DFT results

Q: What does hybrid DFT (HSE06) give for Cl on O's site next to Mg on Al's site in alpha-Al2O3 in R-3c (charge +1, spin 1/2, about C1 symmetry, nucleus: Cl with 3 Al at 2.13 to 2.26 Å and 1 Mg at 2.32 Å, part of the defect, 2.75 Å from the atom with the most spin) (remark: this charge is never the stable one; the isotropic part lacks core polarization; in a test radical the isotropic part was over 25% off the all-electron value)?
A: The principal ³⁵Cl hyperfine value (smallest in size) is -1.85 MHz, the principal ³⁵Cl hyperfine value (middle in size) is -1.87 MHz and the principal ³⁵Cl hyperfine value (largest in size) is 3.37 MHz.

Q: What does hybrid DFT (HSE06) give for a Nb–Cl defect pair (NbZr–ClO) in monoclinic ZrO2 in #14 (charge +1, spin 1/2, on the O site with 3 Zr at a mean 2.09 Å, about C1 symmetry, nucleus: Cl with 1 Nb at 2.37 Å, 2 Zr at 2.45 to 2.62 Å and 3 O at 2.63 to 2.70 Å, part of the defect, 2.37 Å from the atom with the most spin) (remark: the isotropic part lacks core polarization; in a test radical the isotropic part was over 25% off the all-electron value)?
A: The principal ³⁵Cl hyperfine value (smallest in size) is -1.88 MHz, the principal ³⁵Cl hyperfine value (middle in size) is -5.83 MHz and the principal ³⁵Cl hyperfine value (largest in size) is -8.46 MHz.